Calculated properties

According to DFT-PBEsol, monoclinic scandium aluminum indium nitride Sc$_5$AlIn$_2$N$_8$ [P2] ((001) plane strained biaxially by -1.5%) has an electron effective mass m* of 0.45 m₀.
At the DFT-PBE level, orthorhombic SnAs$_2$S$_4$ [Pnma] shows an electron effective mass m* of 0.27 m₀.
At the DFT-PBE level, Ca2LaRuO6 [R-3, no. 148] shows an electron effective mass m* of 0.92 m₀.
According to DFT-PBE, ordered PbS0.25Se0.25Te0.5 [#10] (remark: doubtful) has an electron effective mass m* of 0.14 m₀.
At the DFT-PBE level, orthorhombic CdZn$_3$S$_2$Se$_2$ [Cmm2] ((100) plane strained biaxially by +2.4%) shows an electron effective mass m* of 0.11 m₀.
According to rVV10, BaSrTi2O6 [Pm] (+1.6% biaxial strain in the (100) plane) has an electron effective mass m* of 0.61 m₀.
According to PBEsol+D3(BJ), α-mercuric iodide [P4$_2$/nmc] has an electron effective mass m* of 0.15 m₀. In the lab, HgI2 (phase not stated) shows an electron mass of 0.36 m_e (in the basal plane, polaron mass, at 5 K or lower, cyclotron resonance).
At the DFT-PBEsol level, tetragonal lanthanum scandium aluminum oxide La$_2$ScAlO$_6$ [P4/mmm] (fixed La$_2$LuAlO$_6$ cell) shows an electron effective mass m* of 0.61 m₀.
According to LDA+U, CaTaSbO6 [F-43m] has an electron effective mass m* of 0.38 m₀.
At the DFT-PBEsol level, a two-dimensional crystal of GeSc$_2$Te$_4$ (uniaxial strain of +2.4% parallel to the shortest primitive vector) (remark: doubtful) shows an electron effective mass m* of 0.38 m₀.
At the DFT-PBE level, KBiHf2O6 [Amm2] (+1.6% biaxial strain in the (001) plane) (remark: doubtful) shows an electron effective mass m* of 1.16 m₀.
According to DFT-PBE, CdZnSn2O6 [R3] (-1.5% biaxial strain in the (10-10) plane) has an electron effective mass m* of 0.17 m₀.